First-principles data

LiBSe2 (P3m1) (+1.5% biaxial strain in the (0001) plane) was studied in MACE-MPA-0 (machine-learned potential), where its lowest zone-center optical phonon frequency (negative if imaginary) equals 78.11 cm-1.
Pb1 S4 Si1 (P-4m2) was studied in PBE+D3(BJ), where its lowest zone-center optical phonon frequency (negative if imaginary) equals 29.60 cm-1.
tetragonal AgInSe2 was studied in DFT (r2SCAN), where its lowest zone-center optical phonon frequency (negative if imaginary) equals 24.01 cm-1.
anatase TiO2 was studied in DFT (PBEsol), where its lowest zone-center optical phonon frequency (negative if imaginary) equals 139.7 cm-1, its mean electronic dielectric constant ε∞ equals 6.716, its n∞ (orientational average) equals 2.591 and its ne − no equals -0.113. As measured, it has an electronic permittivity of 6.25 (anatase, single crystal, from square of refractive index), a refractive index of 2.52 (anatase, powder, pigment) and a size of the birefringence of 0.073 (anatase, at 589 nm, uniaxial negative).
Within DFT (PBEsol), C1 Nb2 Si1 (R-3m) is found to have a lowest zone-center optical phonon frequency (negative if imaginary) of 162.1 cm-1.
Within DFT (PBEsol), ordered Ga0.75Al0.25N (P3m1) is found to have a lowest zone-center optical phonon frequency (negative if imaginary) of 107.2 cm-1, a mean electronic dielectric constant ε∞ of 5.465, a n∞ (orientational average) of 2.338 and a ne − no of 0.036.
Within PBE+D3(BJ), 2H-TaS2 (P63/mmc) (at 6 GPa) is found to have a lowest zone-center optical phonon frequency (negative if imaginary) of 25.82 cm-1.
PtTe2 (P-3m1) was studied in r2SCAN+rVV10, where its lowest zone-center optical phonon frequency (negative if imaginary) equals 106.8 cm-1.
Within DFT (PBEsol), ordered Ge0.375Si0.625 (Amm2) (+2% isotropic strain within the (100) plane) is found to have a lowest zone-center optical phonon frequency (negative if imaginary) of 77.45 cm-1.
Al1 B1 N2 (P3m1) (-0.8% isotropic strain within the (0001) plane) was studied in DFT (PBEsol), where its lowest zone-center optical phonon frequency (negative if imaginary) equals 300.7 cm-1 and its mean electronic dielectric constant ε∞ equals 4.943.
ordered Cd0.5Zn0.5Te (P-4m2) was studied in DFT (PBEsol), where its lowest zone-center optical phonon frequency (negative if imaginary) equals 42.74 cm-1.
C1 Ge3 (P6_3mc) was studied in PET-OMat-S (machine-learned potential), where its lowest zone-center optical phonon frequency (negative if imaginary) equals 55.78 cm-1.